Within r²SCAN, TbCrMo$_{5}$S$_{8}$ (P1) (remark: 4f moments left out) is found to have a net magnetization of 0.00 μB/atom.
Within r²SCAN, Tm2S3 (Immm) is found to have a formation energy per atom of -2.40 eV atom⁻¹.